DFT results

* splitting of Co(PF3)3* into Co(PF3)2* + PF3* on the mixed cobalt/silicon-terminated CoSi2(110) surface: harmonic transition-state theory on r2SCAN+rVV10//rev-vdW-DF2 (remark: the same calculation in rev-vdW-DF2 missed its lab check on barriers) log10 of the forward rate constant in s⁻¹ at 200 °C 1.9, log10 of the forward rate constant in s⁻¹ at 300 °C 3.8, log10 of the forward rate constant in s⁻¹ at 400 °C 5.1, log10 kb (s⁻¹ per site, unit coverages) at 300 °C 1.9
* the reaction Ru(C2H5)Cp(CO)2* → Ru(CH3CH)Cp(CO)2* + H* on Ru(10-15) precovered with 11.8 H per nm², 1.69 nm² cell: harmonic transition-state theory on RPBE//rev-vdW-DF2 (remark: may be too fast, as any rise to the separated fragments isn't counted; the reactant is unbound in this method, so this means little) log10 of the forward rate constant in s⁻¹ at 200 °C 13.0, log10 of the forward rate constant in s⁻¹ at 300 °C 13.1, log10 of the forward rate constant in s⁻¹ at 400 °C 13.1
* surface reaction Al(C2H5)* + H* = Al* + C2H6* on the Al/Ru-terminated (110) facet of RuAl: harmonic transition-state theory on rev-vdW-DF2 (remark: this method missed its lab check on barriers) 200 °C forward rate constant per site at unit coverages, log10(k/s⁻¹) -4.1, 300 °C forward rate constant per site at unit coverages, log10(k/s⁻¹) -1.1, 400 °C forward rate constant per site at unit coverages, log10(k/s⁻¹) 1.0, log10 kb (s⁻¹ per site, unit coverages) at 300 °C 2.4
* oxygen-assisted abstraction Rh(CH2CHCH2)(CO)2* + O* → Rh(CO)2* + CH2CH(CH2)O* on Rh(211) precovered with 7.5 O per nm², supercell area of 1.07 nm²: harmonic transition-state theory on rev-vdW-DF2 (remark: this method missed its lab check on clean surfaces' barriers; the layer rearranges into a higher form than its reference, and a lower one may exist; the barrier may be too low, as DFT didn't follow the whole path; DFT didn't follow the whole path; may be too fast, as any rise to the separated fragments isn't counted) 200 °C forward rate constant per site at unit coverages, log10(k/s⁻¹) -4.8, 300 °C forward rate constant per site at unit coverages, log10(k/s⁻¹) -1.8, 400 °C forward rate constant per site at unit coverages, log10(k/s⁻¹) 0.3
* the reaction Mo(PhEt)* + O* → Mo(cyclo[C(CHCH3)CHCHCHCHCH])* + OH* on Mo(321), PhEt: ethylbenzene: harmonic transition-state theory on RPBE//rev-vdW-DF2 (remark: an adsorbate's ring lies on the surface, and has nearly left its metal) 200 °C forward rate constant per site at unit coverages, log10(k/s⁻¹) -4.6, 300 °C forward rate constant per site at unit coverages, log10(k/s⁻¹) -1.5, 400 °C forward rate constant per site at unit coverages, log10(k/s⁻¹) 0.7
* the reaction H2O2* → 2 OH* on Ir(111) precovered with 1.9 (EtCp) per nm², 1.61 nm² cell: harmonic transition-state theory on r2SCAN+rVV10//rev-vdW-DF2 (remark: the same calculation in rev-vdW-DF2 missed its lab check on clean surfaces' barriers) log10 of the forward rate constant in s⁻¹ at 200 °C 12.3, log10 of the forward rate constant in s⁻¹ at 300 °C 12.4, log10 of the forward rate constant in s⁻¹ at 400 °C 12.5, log10 kb (s⁻¹ per site, unit coverages) at 300 °C -11.1
* the reaction Ni(CH3N(CH3)CH2C(CH3)O)* → Ni* + CH3N(CH3)CH2C(CH3)O* on Al-terminated Ni2Al3(10-11): harmonic transition-state theory on optB88-vdW//rev-vdW-DF2 (remark: the same calculation in rev-vdW-DF2 missed its lab check on barriers; the saddle has no imaginary mode on a rigid slab; an earlier saddle may be higher) log10 of the forward rate constant in s⁻¹ at 200 °C 3.6, log10 of the forward rate constant in s⁻¹ at 300 °C 5.0, log10 of the forward rate constant in s⁻¹ at 400 °C 6.1
* the reaction Si3H8* → SiH3SiHSiH3* + H* on Si-terminated TaSi2(10-12) precovered with 11.8 Si per nm², 1.53 nm² cell: harmonic transition-state theory on optB88-vdW//rev-vdW-DF2 (remark: the same calculation in rev-vdW-DF2 missed its lab check on clean surfaces' barriers) log10 of the forward rate constant in s⁻¹ at 200 °C 6.3, log10 of the forward rate constant in s⁻¹ at 300 °C 7.2, log10 of the forward rate constant in s⁻¹ at 400 °C 7.9, log10 kb (s⁻¹ per site, unit coverages) at 300 °C -2.5, base-10 logarithm of the reactive sticking coefficient at 300 °C -3.0
* the reaction Si3H8* → SiH3SiH2SiH2* + H* on Si-terminated tetragonal MoSi2(112) precovered with 14.5 F per nm², 1.24 nm² cell: harmonic transition-state theory on optB88-vdW//rev-vdW-DF2 (remark: the same calculation in rev-vdW-DF2 missed its lab check on clean surfaces' barriers; the surface itself rearranges; the layer rearranges into a lower form than its reference; the layer has a lower arrangement that the search missed; the barrier may be far too high, as the path may not begin at the reactant's lowest pose; counts from the reactant's rearranged layer; the top may be too high, as its layer is in a higher form than the reactant's; may include a further rebuilding of the surface) log10 of the forward rate constant in s⁻¹ at 200 °C -6.6, log10 of the forward rate constant in s⁻¹ at 300 °C -3.4, log10 of the forward rate constant in s⁻¹ at 400 °C -1.1
* the reaction Al(iPr-amd)(CH3)2* → Al(CH3)2* + iPr-amd* on Al-terminated NiAl(100), iPr-amd: N,N'-diisopropylacetamidinate: harmonic transition-state theory on RPBE//rev-vdW-DF2 (remark: the reactant is unbound in this method, so this means little) log10 of the forward rate constant in s⁻¹ at 200 °C 8.8, log10 of the forward rate constant in s⁻¹ at 300 °C 9.7, log10 of the forward rate constant in s⁻¹ at 400 °C 10.3